Computed values

orthorhombic PbClBr(110) (Pnma), 7.8 Å film; r2SCAN; calculated band gap 3.75 eV
hexagonal ordered ScTe0.5Se0.5(11-20) (P6_3/mmc), 5.8 Å film; HSE06; calculated band gap 0.00 eV
In2W3O12 (Pbcn), (100) surface, 13.5 Å film; HSE06; calculated band gap 5.59 eV
orthorhombic Zr2Co2Sn(100) (Cmmm), 7.8 Å film; HSE06; calculated band gap 0.00 eV